DFT results

ZrSi2C3 [Imm2], +3% uniaxial strain along [010] | r²SCAN | mean atomic volume: 12.2 A^3/atom
K2CaPbO4 [P2/m] | optB88-vdW | calculated energy band gap: 0.82 eV
MgHgZn2Se4 [P3m1, #156] | GGA-PBEsol | bulk modulus K: 55 GPa
BaCaO2 [P63/mmc] | LDA | elastic Debye temperature θ_D: 431.5 K
RhTeS2 [C2/m, #12], (001) plane strained biaxially by +1.6% | PET-OMat-S (machine-learned potential) | minimum optical phonon frequency ω_min at the Γ point (imaginary modes negative): 47.41 cm⁻¹
Ta3NbV2C6 [P4mm, #99] | optB88-vdW | mean atomic volume: 10.7 A^3/atom
Sn2Ge5Pb [R3m, #160] | PET-MAD-S 1.6 (machine-learned potential) | Hill-averaged shear modulus G_H: 23.34 GPa | E_VRH: 60.44 GPa | C11: 80.41 GPa | C12: 31.71 GPa | C13: 31.70 GPa | C33: 90.98 GPa
ZnIn2Se4 [R3m] | r2SCAN+D3(BJ) | electron band mass: 0.09 mₑ
LiCu2SbS4 [I-42m, #121] | HSE12 | calculated smallest valence-to-conduction band gap at the same k-point: 1.967 eV | reciprocal of the direction-averaged inverse hole effective mass: 0.547 mₑ
PdCu [R-3m, #166] | GGA-PBEsol | basal-plane resistivity scaling figure of merit (ρ_0λ): 6.896 10⁻¹⁶ Ω m² | ρ_0 × λ (∥ c): 11.77 10⁻¹⁶ Ω m²
CoMn3B2 [Fmm2, #42] | HSE06 (remark: doubtful; without LO-TO splitting) | highest Γ-point phonon frequency: 532 cm⁻¹
Hf3NbAl2 [C2/m, #12] | r²SCAN | mean atomic volume: 19.1 A^3/atom
GaGeP [P3m1, #156] | HSE06 | calculated smallest valence-to-conduction band gap at the same k-point: 1.507 eV
IrPO4 [I41md] | rMS-RPBEl | reciprocal of the direction-averaged inverse hole effective mass: 1.987 mₑ
C11b Cr2Al [I4/mmm, #139] | MACE-MPA-0 (machine-learned potential) | minimum optical phonon frequency ω_min at the Γ point (imaginary modes negative): 173.9 cm⁻¹
ScSbO4 [Cmmm, #65] | SCAN (remark: doubtful: it includes the strain energy of another functional's geometry) | heat of formation: -2.62 eV atom⁻¹
CuAsS2 [Pnma, #62], using the CuSbS2 cell parameters | HSE06 | calculated smallest valence-to-conduction band gap at the same k-point: 0.602 eV
calcite CaCO3 [R-3c], +2.25% biaxial strain in the (10-10) plane | GW (G0W0@HSE06) | calculated energy band gap: 8.49 eV
SbInSe3 [R3c, #161] | vdW-DF | mean atomic volume: 31.1 A^3/atom
WHfNbO6 [P312, #149] | rMS-RPBEl | electronic density of states near the Fermi level (within about 0.2 eV): 0.809 states/eV per atom
Li5PS [P4/mmm, #123] | PET-OMat-S (machine-learned potential) | minimum optical phonon frequency ω_min at the Γ point (imaginary modes negative): 159.7 cm⁻¹
Ca4PSbO [I4mm] | GGA-PBEsol | calculated energy band gap: 1.07 eV
Mg2Hg4Te3Se3 [P1] | HSE06 | highest phonon frequency at q = 0 for the cell used in the calculation: 284.2 cm⁻¹ | excess enthalpy over a mechanical mixture of Imm2 MgHg2Te3 and Imm2 MgHg2Se3: 22.15 meV/atom
FeNi2Te4 [C2/m, #12], (001) plane strained biaxially by +1% | GGA-PBEsol (remark: without LO-TO splitting) | highest Γ-point phonon frequency: 208 cm⁻¹
Cd3N2 [P63/mmc, #194] | r²SCAN | heat of formation: 0.46 eV atom⁻¹; vs experiment: Cd3N2 (Ia-3): formation enthalpy = 162 kJ/mol (298 K)
GaSn2 [C2/m, #12] | MS-PBEl | electronic density of states near the Fermi level (within about 0.2 eV): 0.473 states/eV per atom | mean Fermi velocity ⟨v_F⟩: 11.50 10⁵ m/s
D022 WNi3 | GGA-PBEsol | bulk modulus K: 277 GPa
V3WSi2 [Fmm2, #42], using the Ta3WSi2 cell parameters | GGA-PBEsol (remark: doubtful) | λ_e-ph: 0.859 | 300 K electron mean free path: 1.256 nm
Ti2V3S4Se6 [P3m1, #156] | r2SCAN+rVV10 | mean atomic volume: 20.0 A^3/atom
Cu3VSe3Te [R3m, #160] | AM05+U | reciprocal of the direction-averaged inverse hole effective mass: 0.520 mₑ
Ag2HgSiS4 [Pmn21] | LDA | calculated energy band gap: 0.44 eV
Ra2LaSbO6 [R-3, #148], uniaxially strained by -0.75% along [11-20] | GGA-PBEsol | static ε_r: 25.6